Simulation summary

1. tetragonal SiS₂: r²SCAN0 computed maximum gap around the Fermi energy 5.132 eV, computed HOMO-LUMO energy gap ΔE_HL 5.132 eV
2. TiGeO₄ in No. 47, substitutional fluorine impurity at the oxygen site (F_O) (next to 1 Ge and 2 Ti), 1 in 24: HSE06 computed maximum gap around the Fermi energy 1.978 eV, computed HOMO-LUMO energy gap ΔE_HL 1.391 eV, net spin magnetisation per cell 1 μ_B, maximum atom-resolved spin moment 0.544 μ_B